When CuGa2Te4 (I-42m) (started as Fmm2) is calculated with r2SCAN, the elastic stiffness constant C33 is 52.05 GPa, the elastic stiffness constant C44 is 23.53 GPa, the νH is 0.291, the aggregate compressional wave velocity VP is 3.189 km/s, the polycrystalline transverse sound velocity is 1.732 km/s and the Debye temperature from elastic wave velocities is 186.3 K. We ran MACE-MPA-0 (machine-learned potential) on ScSbGa₂O₆ (R3) (remark: without LO-TO splitting) and found that its highest phonon wavenumber at q = 0 (without LO–TO splitting) is 666 1/cm. We ran PET-MAD-S 1.6 (machine-learned potential) on Sn₇Pb₆Si (R3m) and found that its lowest zone-centre optic mode frequency (negative when imaginary) is 14.90 1/cm. When MoNi₃ (Pmmn) is calculated with LDA, the density of states within about 0.2 eV of the Fermi energy is 0.784 states/eV per atom.